Compound  Case  Method  Remark  Marcus capture barrier (electron capture at charge +3) [eV]
m-HfO2  vacancy on the oxygen sublattice neighboring fluorine substituting for oxygen, at O sites with 3 Hf neighbors (average 2.08 Å) and 3 Hf neighbors (average 2.08 Å), spin moment 0 μB in the +3 charge state and 1 μB in the +2 charge state  HISS  the pair isn't bound at some charges; such barriers missed their lab check, and real ones can be far lower  0.21